Computed values

Within revTPSS, ordered VW0.5Mo0.5Te4 [P3m1] (+0.5% biaxial strain parallel to (0001)) is found to have a total magnetic moment per atom of 0.15 μB per atom.
the strontium titanium ruthenium oxide Sr2TiRuO6 [P4/mmm] (at 4.5 gigapascals) was studied in TPSS, where its total magnetic moment per atom equals 0.11 μB per atom.
FeCoPtRh [Pmmm] (on the lattice of FeCoPtNi) was studied in PBEsol, where its total magnetic moment per atom equals 1.12 μB per atom.
Within r2SCAN, the ruthenium tungsten vanadium oxide Ru2WVO8 [Cmmm] (at the lattice parameters of Hf2WVO8) is found to have a total magnetic moment per atom of 0.42 μB per atom.
cubic KCrF3 (at 2 gigapascals) was studied in PBEsol, where its total magnetic moment per atom equals 0.80 μB per atom.
LaTiO3 [P3m1] was studied in LAK, where its total magnetic moment per atom equals 0.20 μB per atom. In the lab, LaTiO3 (phase not stated) shows a saturation moment per atom of 0.0014 μB (polycrystal, 4.2 K, weak ferromagnet, approximate value).
Fe4SnGe7 [Amm2] (-2% biaxial strain in the (100) plane) was studied in PBE, where its total magnetic moment per atom equals 0.34 μB per atom.
CsCl-type CoSi [Pm-3m] was studied in PBEsol, where its total magnetic moment per atom equals 0.24 μB per atom.
fcc Ni was studied in r2SCAN+rVV10, where its total magnetic moment per atom equals 0.72 μB per atom. When it is measured, the saturation moment per atom is 0.62 μB (0 K).
Within PBEsol, intermetallic CoCu [P63/mmc] (+1.6% axial strain in the [1-100] direction) is found to have a total magnetic moment per atom of 0.77 μB per atom.
the iron zinc fluoride FeZn2F6 [P42/mnm] was studied in r2SCAN, where its total magnetic moment per atom equals 0.45 μB per atom.
Within WC, ordered MnGa0.75Al0.25 [Pmmm] is found to have a total magnetic moment per atom of 1.18 μB per atom.
Within PBE, the niobium manganese boride Nb7Mn6B8 [P6/m] is found to have a total magnetic moment per atom of 0.03 μB per atom.
the titanium chromium germanide TiCr2Ge6 [C222] (-3% biaxial strain parallel to (001)) was studied in PBEsol, where its total magnetic moment per atom equals 0.22 μB per atom.
Within WC, hcp Co [P63/mmc] is found to have a total magnetic moment per atom of 1.59 μB per atom. Experimentally, it has a saturation moment per atom of 1.7 μB (bulk).
Within r2SCAN+D3(BJ), an atomically thin sheet of neodymium lanthanum telluride NdLaTe6 is found to have a total magnetic moment per atom of 0.38 μB per atom.